Simulation summary

- YRuH6 (C2/m): RPA@r2SCAN formation energy -0.10 eV/atom
- Cs3H2F (Cmmm): DFT (r2SCAN) formation energy -1.12 eV/atom
- La2YCu3O6 (No. 12): DFT (PBEsol) formation energy -2.38 eV/atom
- Cu2CaSiS3Se (No. 8): MACE-MPA-0 (machine-learned potential) formation energy -0.83 eV/atom
- ordered In0.25Al0.75S (No. 186): PBEsol+D3(BJ) formation energy -0.82 eV/atom
- Ta4FeCu3 (No. 123): DFT (LDA) (remark: doubtful: it includes the strain energy of another functional's geometry) formation energy 0.08 eV/atom
- tetragonal triuranium silicide: MACE-MPA-0 (machine-learned potential) formation energy -0.23 eV/atom [experiment: formation enthalpy -0.239 eV/atom (298 K)]
- ordered Cr2Al0.5Ga0.5 (No. 65): PET-OMat-S (machine-learned potential) formation energy -0.08 eV/atom
- Fe3Ni5 (No. 166): mBEEF (remark: doubtful: it includes the strain energy of another functional's geometry) formation energy -0.03 eV/atom
- trilithium niobate (No. 139): DFT (LDA) (remark: doubtful: it includes the strain energy of another functional's geometry) formation energy -2.67 eV/atom
- ordered Zr0.5Hf0.5Si0.5Ge0.5 (No. 47): MACE-MPA-0 (machine-learned potential) formation energy -0.52 eV/atom
- HfPt2S3Se3 (P3m1): r2SCAN+D3(BJ) formation energy -0.83 eV/atom
- KZn4As3 (No. 123): DFT (PBEsol) formation energy -0.25 eV/atom
- RbScTe2 (No. 194): DFT (PBEsol) formation energy -1.23 eV/atom
- Ag2YAsO4 (No. 10): MACE-MPA-0 (machine-learned potential) formation energy -1.40 eV/atom
- Ge3Sn4C3 (No. 160): DFT (PBEsol) formation energy 0.56 eV/atom
- Zr3Zn4Si2 (No. 189): PET-OMAD-S (machine-learned potential) formation energy -0.58 eV/atom
- Ni4PdAgIn6 (No. 10): DFT (PBEsol) formation energy -0.20 eV/atom
- KInF3 (R-3): DFT (r2SCAN) formation energy -2.71 eV/atom
- Pb3SnMgTe5 (No. 160): MACE-MPA-0 (machine-learned potential) formation energy -0.48 eV/atom
- Pd3Ni3Ag2AuGa6 (No. 146): PET-OMat-S (machine-learned potential) formation energy -0.30 eV/atom
- MgAl2GeO6 (No. 164): rev-vdW-DF2 formation energy -2.63 eV/atom
- W2MnRu3 (No. 123): mBEEF (remark: not the ground state; doubtful: it includes the strain energy of another functional's geometry) formation energy 0.08 eV/atom
- In2N (No. 186): OFR2 (remark: doubtful: it includes the strain energy of another functional's geometry) formation energy 0.14 eV/atom